First-principles data

Crystal & Space group & Theory & Spectral width of the hyperbolic regime [eV] & Mean imaginary dielectric constant ε₂ due to interband transitions at wavelengths of 800 to 2500 nm \\
\hline
tetragonal Ba-Au compound Ba$_3$Au & P4/mmm & r2SCAN & 0.00 & 22 \\
tetragonal Sr-Rh-Pd-Ga compound Sr$_2$RhPd$_3$Ga$_4$ & P$\bar{4}$m2 & r2SCAN & 0.00 & 49 \\
orthorhombic Y-Mn-Co compound YMnCo & Imma & r2SCAN & 0.00 & 39 \\
Y3HfRh4 & P4/mmm & r2SCAN & 0.00 & 30 \\
rhombohedral Mg-Pt-Au compound Mg$_4$PtAu$_2$ & R$\bar{3}$m & r2SCAN & 0.00 & 34 \\
Mg2PdSi & R3m & r2SCAN & 0.01 & 8.0 \\
hexagonal Zr-Pt-In compound Zr$_3$Pt$_2$In$_3$ & P$\bar{6}$2m & r2SCAN & 0.00 & 40 \\
tetragonal Sc-Mg-Cu compound Sc$_2$MgCu & P4/mmm & r2SCAN & 0.00 & 36 \\
trigonal SrLa$_2$Se$_3$ (strontium lanthanum selenide) & P$\bar{3}$m1 & r2SCAN+rVV10 & 0.51 & 11 \\
rhombohedral Au-Al-Sn compound Au$_4$Al$_2$Sn & R$\bar{3}$m & r2SCAN & 0.00 & 64 \\
monoclinic Au-Sn compound Au$_3$Sn$_4$ & C2/m & r2SCAN & 0.00 & 58 \\
La2Pd4Ga3Sn & P-4m2 & r2SCAN & 0.00 & 44 \\